{"formula": "ZrSiO4", "sg": "P2_1", "xc": "r²SCAN", "average of the 7 shortest interatomic distances from the Si site [Å]": 2.078}